DFT results

thermal ALD of Ru on Ru(0001) from Ru(acac)3, then NH3, then H2, doses: 10 Pa for 2 s then 100 Pa for 10 s then 100 Pa for 10 s, with 5 s purges, acac: acetylacetonate
functional: a mean-field microkinetic model on rev-vdW-DF2 (worse than guessing on published processes)
remark: this model missed its lab check; the model has no sink for the precursor's carbon, so any that stays limits growth; self-limited growth
net number of Ru atoms deposited per unit area per cycle at 400 °C: 0.97 atoms/nm²

gaseous AlCl2(OEt), name: dichloro(ethoxo)aluminium
functional: ωB97X-D3(BJ)
zero point energy (ZPE): 2.031 eV

In/Ta co-substituted anatase TiO<sub>2</sub> with 2 In and 2 Ta on the Ti sublattice per 8 f.u., minimum-energy configuration among those examined, no residual stress, sp. gr. P-1, anatase parent-cell axes (a ≤ b)
functional: LDA
remark: not checked against measurements
lattice parameter along the a axis: 3.813 Å
b: 3.829 Å
lattice parameter c: 10.069 Å
V/Z: 36.74 Å³
maximum lattice angle deviation from 90°: 1.4 deg

reaction NbCl<sub>5</sub>(g) + SiHCl<sub>3</sub>(g) → Nb(SiCl<sub>3</sub>)Cl<sub>4</sub>(g) + HCl(g)
functional: transition-state theory with Eckart tunneling on PBE0-D3(BJ)//ωB97X-D3(BJ)
remark: not checked against measurements
common logarithm of the high-pressure limiting rate coefficient in cm³ molecule⁻¹ s⁻¹ at 100 °C: -31.1
common logarithm of the high-pressure limiting rate coefficient in cm³ molecule⁻¹ s⁻¹ at 200 °C: -27.7
common logarithm of the high-pressure limiting rate coefficient in cm³ molecule⁻¹ s⁻¹ at 300 °C: -25.5
common logarithm of the high-pressure limiting rate coefficient in cm³ molecule⁻¹ s⁻¹ at 400 °C: -23.9

CH<sub>3</sub>Cl adsorbed on hydroxylated α-cristobalite SiO<sub>2</sub>(101) with 4.9 single Si–OH groups per nm², molecular adsorption, coverage 0.61 nm⁻²
functional: r2SCAN+rVV10
net Bader charge of the adsorbate: 0.03 e
adsorption-induced vacuum level shift: -0.08 eV

AlN(0001) with 75% of the top-layer Al atoms terminated by NH<sub>2</sub> and 25% by NH<sub>3</sub>, etch step *Al + *NH2 + HF(g) + HF(g) → *Al-F + HF(g) + NH3(g) (HF turning NH2 into NH3, with a second HF as the proton's relay), 1.00 nm² supercell
functional: rev-vdW-DF2//r2SCAN+rVV10
remark: not checked against measurements; a higher saddle may lie on the way; the polar slab has an unscreened field; the saddle covers only a later part of the step; the saddle covers only part of the step
E<sub>a</sub>,rev (from adsorbed products): 0.63 eV

amorphous indium-gallium oxide (1:1 In:Ga), O atom (bonded to 2 In and 1 Ga; 2.99 Å from the defect) at an O vacancy (charge +2; the missing O was bonded to 1 In and 2 Ga; nearest metals Ga at 1.7 Å, Ga at 1.8 Å, In at 2.1 Å, Ga at 3.0 Å and Ga at 3.2 Å)
functional: r2SCAN
remark: such values missed their lab check; a learned potential made the glass
oxygen-17 quadrupolar coupling C_Q: 5.28 MHz
η (EFG): 0.45

Sr<sub>5</sub>Ti<sub>4</sub>O<sub>13</sub> in the Ruddlesden-Popper structure, (001)-oriented film under +0.5% biaxial strain, space group C2/c, axes of the ideal Ruddlesden-Popper cell with a ≤ b, single domain, 0 K, constant strain
functional: LDA
remark: the same calculation in r2SCAN+rVV10 missed its lab check; functionals disagree on whether it's polar
secant permittivity along the film normal between ±1 MV/cm: 42.3
electric-field-induced polarisation normal to the film plane at 1 MV/cm: 3.65 μC/cm²
energy stored per unit volume at a through-thickness field of 1 MV/cm: 1.83 J/cm³

O-vacancy defect near the interface of an amorphous HfO<sub>2</sub> film on amorphous In<sub>3</sub>GaZn<sub>2</sub>O<sub>8</sub>, z = 4.4 Å into a-HfO<sub>2</sub> (z = 0 at interface 1), bonding neighbors: 3 Hf
functional: HISS
remark: one site in one model; one charge is only metastable; the defect moves or rebonds away from this site; not converged with the cell's size; a lower structure may be missing; the same calculation in HSE06 missed its lab check
(+2/+1) charge transition level above the a-In<sub>3</sub>GaZn<sub>2</sub>O<sub>8</sub> VBM: 6.01 eV
(+2/0) charge transition level above the a-In<sub>3</sub>GaZn<sub>2</sub>O<sub>8</sub> VBM: 4.82 eV

bare TiN(100) vs. amorphous SiO<sub>2</sub> (4.1 OH nm⁻²), initial uptake of bis(tert-butylimido)bis(dimethylamido)molybdenum after the inhibitor trimethoxy(propyl)silane (100 Pa; a layer with a one-molecule gap in each cell wherever it stays), under 10 Pa of precursor
functional: transition-state theory on rev-vdW-DF2//r2SCAN+rVV10 (no better than guessing on published processes)
remark: this method missed its lab check on sticking probabilities; first steps on ideal surfaces, not a film's selectivity; one patch of a glass that a learned potential made; the slab has a lower form; this approach missed its lab check on selectivity; uptake on SiO2 may be too high; uptake on TiN(100) may be too high
log10 of the uptake rate on TiN(100) over that on SiO<sub>2</sub> at 150 °C: 0.0
log10 of the uptake rate on TiN(100) over that on SiO<sub>2</sub> at 250 °C: 0.0
log10 of the uptake rate on TiN(100) over that on SiO<sub>2</sub> at 350 °C: 0.0

CH<sub>2</sub>CHCHCH adsorbed on the Al-terminated θ-CuAl<sub>2</sub>(001) surface
functional: rev-vdW-DF2
net Bader charge of the adsorbate: -2.15 e
adsorption-induced work function shift Δφ for a surface area of 1.46 nm² per adsorbate: -0.19 eV
maximum harmonic vibrational wavenumber of the adsorbate: 3059 cm^-1

the reaction CH2CHCHC* → CHCHCHC* + H* on Ru/Si-terminated CsCl-type RuSi(110)
functional: RPBE//rev-vdW-DF2
remark: not checked against measurements
ΔE<sub>rxn</sub> (species adsorbed separately): 0.64 eV

free pair of neutral strontium and bismuth atoms, most stable electronic state found, E = 0 for the dissociated atoms
functional: scalar-relativistic r2SCAN
remark: not checked against measurements
interaction energy at a separation of 0.8 Å: 738.1 eV
interaction energy at a separation of 0.9 Å: 460.1 eV
interaction energy at a separation of 1 Å: 296.2 eV

amorphous gallium-zinc oxide (1:1 Ga:Zn), Ga atom (bonded to 4 O at 1.83 to 1.86 Å), quenched sample no. 2, free of defects
functional: r2SCAN with semicore states
remark: such values missed their lab check; a learned potential made the glass; the sign means little, as η is near 1
⁷¹Ga quadrupolar coupling constant C_Q: 13.4 MHz

wurtzite GaN with P on 4.17% of the anion sites, stress-free, Ga48P2N46 cell
functional: PBEsol
remark: the same calculation in r2SCAN+rVV10 missed its lab check
ε<sub>∞</sub> perpendicular to c: 6.13
high-frequency dielectric constant parallel to the c axis: 6.40

CF<sub>3</sub>⁻ + MoF<sub>5</sub> fragmentation channel in DEA to gaseous Mo(CF<sub>3</sub>)F<sub>5</sub>
functional: B2GP-PLYP-D3(BJ)//ωB97X-D3(BJ)
remark: not checked against measurements
0 K thermochemical threshold energy: -0.75 eV

AlBrI/Al<sub>3</sub>Sc(111) with mixed Al/Sc termination
functional: optB88-vdW//rev-vdW-DF2
remark: the same calculation in rev-vdW-DF2 missed its lab check
energy of formation from Al(s), HBr(g), HI(g) and H<sub>2</sub>(g): -3.58 eV

gas-phase reaction ScCl3(NMe3) → ScCl3 + NMe3
functional: a collision-limit estimate on CCSD(T)//PBE0-D3(BJ)
remark: not checked against measurements
log10 of an upper bound on the high-pressure rate constant in s⁻¹ at 200 °C: -2.7
log10 of an upper bound on the high-pressure rate constant in s⁻¹ at 300 °C: 1.0
log10 of an upper bound on the high-pressure rate constant in s⁻¹ at 400 °C: 3.5

Al[CH3CH(CH2)CH3]2Cl adsorbate on the Al-terminated RuAl(100) slab
functional: r2SCAN+rVV10//rev-vdW-DF2
remark: the same calculation in rev-vdW-DF2 missed its lab check on binding energies
adsorption free energy in the harmonic approximation at 200 °C and 10 Pa: -0.69 eV
adsorption free energy in the harmonic approximation at 300 °C and 10 Pa: -0.38 eV
adsorption free energy in the harmonic approximation at 400 °C and 10 Pa: -0.08 eV

amorphous In-Ga-Zn oxide (In:Ga:Zn = 2:1:1), O atom (of a hydroxyl; neighbours In at 2.24 Å (which has 5 O), In at 2.29 Å (6 O), In at 2.31 Å (5 O); H at 0.986 Å; 0.99 Å from the defect) at an O vacancy holding two H (charge +2; as one H on metal and a hydroxyl; the missing O was bonded to 1 In, 1 Ga and 1 Zn; nearest metals Ga at 1.8 Å, Zn at 2.1 Å, In at 2.1 Å, Ga at 3.0 Å and Zn at 3.6 Å)
functional: r2SCAN ΔSCF
remark: a learned potential made the glass; includes a lasting rearrangement of the glass; without the cell's charged background, about 0.2 eV higher per unit of positive charge
O 1s core-level binding energy shift relative to the O average in the defect-free film: 1.21 eV

gaseous SnOI⁺, singlet, rearranged, cation of: iodooxotin
functional: ωB97X-D3(BJ)
Sn-O internuclear distance: 1.966 Å
Sn-I internuclear distance: 2.836 Å
angle subtended at Sn by I and O: 45 deg

the gas-phase reaction Ru(PhEt)(tBu-dad) → Ru(tBu-dad) + PhEt, PhEt: ethylbenzene, tBu-dad: 1,4-di-tert-butyl-1,4-diazabutadiene
functional: ωB97M(2)//PBE0-D3(BJ)
remark: not checked against measurements; far from the other functionals; a ground state's spin is unsure
reaction enthalpy for bond cleavage at 298 K: 360.8 kJ mol⁻¹

PH<sub>3</sub> adsorbed on unsupported graphene, molecular adsorption, coverage 0.77 nm⁻²
functional: RPBE-D3//r2SCAN+rVV10
remark: not checked against measurements
adsorbate binding energy E<sub>b</sub> (more negative = stronger binding): -0.19 eV

α-Al<sub>2</sub>O<sub>3</sub> (R-3c), V<sub>Al</sub>, total spin moment of 3 μB in the 0 charge state and 2 μB in the -1 charge state
functional: HSE06
remark: the spin is unsure; such values missed their lab check
emission FWHM at 0 K for electron capture in charge state 0: 0.55 eV